Simulation summary

compound, symmetry, case, theory, remark, result
short-circuited W(110)/wurtzite GaN(0001)/W(110) capacitor, -, "8 cation planes thick, bcc W strained to fit the film, single domain, planes counted from the interface that the polarization points away from", r²SCAN+rVV10, not checked against measurements; an interface reacted, LDOS at E_F (cation plane 1) 0.053 per eV per cation; LDOS at E_F (cation plane 2) 0.0036 per eV per cation; LDOS at E_F (cation plane 3) 0.00060 per eV per cation; LDOS at E_F (cation plane 4) 0.00026 per eV per cation; LDOS at E_F (cation plane 5) 0.00072 per eV per cation; LDOS at E_F (cation plane 6) 0.0033 per eV per cation
cubic Cu (copper), #225, "free-standing (111) slab, 1.86 nm thick,, 9 atomic layers thick, top surface covered by an ordered hydrogen overlayer at 9 atoms nm⁻², T = 300 K, current ∥ [1-21]", PBEsol on rescaled r²SCAN geometries, not checked against measurements, Sharvin conductance per unit width with E_F shifted by -0.2 eV 22.2 G₀/nm; Sharvin conductance per unit width with E_F shifted by -0.1 eV 21.9 G₀/nm; Sharvin conductance per unit width with E_F shifted by +0.1 eV 21.1 G₀/nm; Sharvin conductance per unit width with E_F shifted by +0.2 eV 20.8 G₀/nm
alpha-quartz silica, -, "V_O center, charge +1, spin 1/2, about C1 symmetry, nucleus: O with 2 Si at 1.61 to 1.62 Å, 1.62 Å from the atom with the most spin, the 2nd highest in isotropic coupling's size of 3 such", r²SCAN on HSE06 geometries, this charge is never the stable one, ¹⁷O quadrupole coupling constant -5.37 MHz; Voronoi spin population of the atom 0.051 electrons
amorphous Ga2O3, -, "O atom (bonded to 3 Ga; 3.26 Å from the defect) at an O vacancy (charge +2; the missing O was bonded to 3 Ga; nearest metals Ga at 2.4 Å, Ga at 2.4 Å, Ga at 3.0 Å, Ga at 3.2 Å and Ga at 3.5 Å)", DFT-r2SCAN, such values missed their lab check; a learned potential made the glass; includes a lasting rearrangement of the glass, ¹⁷O quadrupolar coupling constant C_Q 4.25 MHz; asymmetry parameter of the nuclear quadrupole interaction 0.73
OH-terminated a-WO3 (4.1 OH/nm²) as a model for tungsten native oxide, -, "reaction [C4H12NSi]H* + Hf(NMe2)4 → [C4H12NSi]Hf(NMe2)3* + HNMe2 (Hf(NMe2)4 = tetrakis(dimethylamido)hafnium) at a full inhibitor layer of bis(dimethylamino)dimethylsilane (bound by SiMe2(NMe2)2 + 2 H* → SiC4H13N* + C2H7N; 2.0 per nm²), 10 Pa gas pressure, 1.46 nm² cell", transition-state theory on rev-vdW-DF2//r²SCAN+rVV10, not checked against measurements; one patch of a glass that a learned potential made; other bonds change too; the reference layer relaxed to a lower form; with estimated vibrations, "E_a for desorption of the gaseous product (Arrhenius, 250 °C) 0.62 eV; decadic logarithm of the rate constant for release of the gaseous product from the surface in s⁻¹ at 250 °C 11.2"
gaseous InMe(NH2), -, name: amido(methyl)indium, r²SCAN-D4//ωB97X-D3(BJ), not checked against measurements, vertical ionization energy 7.38 eV; adiabatic ionization energy (AIE) 6.31 eV; E(neutral) − E(anion) with both at the neutral equilibrium geometry 0.95 eV
"shorted Al0.67Sc0.33N thin-film capacitor (wurtzite structure, (0001) orientation) with ZrB2(0001) electrodes terminated by zirconium", -, "8 cation layers, cation-ordered alloy with the minority species in zigzag chains, AlB2-structured ZrB2 strained into lattice match with the film, sharp-interface monodomain model", r²SCAN+rVV10, "this method missed its lab check; carriers spilled into the film in r2SCAN+rVV10, so barriers and fields reflect a pinned band edge, not the interface; includes any change in the interface's bonding", "electron barrier change ΔΦ_n upon polarization switching (away from the electrode minus toward it) -1.54 eV; change in electron barrier height on polarisation reversal (away from the electrode minus towards it, rescaled to a thick film) -1.38 eV; effective charge-screening length l_eff -0.057 Å"
amorphous SiCN:H dielectric whose H atomic fraction is 21% (represented by Si46N32C26H28), -, "reaction Si-N + H2O → Si-OH + H-N of one molecule with one Si-N bond, for the bond with the lowest-energy transition state found", r²SCAN+rVV10, "barely checked against measurements; the glass is a bond-switching model; this glass's gap and easiest reactions may be those of defects; probably about 0.2 eV too low, to judge by coupled cluster on molecules", reaction barrier measured from the molecule's most stable state beside the bond 0.45 eV
wurtzite ZnO with Mg on 33.3% of the cation sites, -, "(0001) film at 0% biaxial strain, one quasi-random Zn32Mg16O48 cell, uniform polarization reversal through the layered hexagonal structure", HSE06 on r²SCAN+rVV10 geometries, -, computed energy gap (at the transition state) 3.76 eV
decomposition of surface-bound SiHI to surface-bound SiI and hydrogen adatom on Mo(321), -, -, harmonic transition-state theory on optB88-vdW//rev-vdW-DF2, the same calculation in rev-vdW-DF2 missed its lab check on barriers, log10 k_fwd (s⁻¹) at 200 °C 13.0; log10 k_fwd (s⁻¹) at 300 °C 13.0; log10 k_fwd (s⁻¹) at 400 °C 13.0; base-10 logarithm of the per-site reverse rate constant in s⁻¹ at 300 °C and unit coverages 9.0
gas-phase ion-pair formation e⁻ + SnCl2(NMe2) → SnCl2⁻ + NMe2⁺ + e⁻, -, -, ωB97M-V//ωB97X-D3(BJ), "not checked against measurements; a ground state's spin is unsure; the ion is taken intact, though it has a lower isomer", 0 K thermochemical threshold energy 8.25 eV
adsorbate-free AlN(10-10), -, "etch step CH3Cl(g) → CH3 (on 1 Al and 1 N) + Cl (on 1 Al) (CH3Cl breaking its C-Cl bond), in-plane cell area of 0.93 nm²", r²SCAN+rVV10, not checked against measurements, "forward barrier from the adsorbed state 1.23 eV; transition-state energy minus the sum of the isolated reactant energies 0.22 eV; E_a,rev 3.02 eV"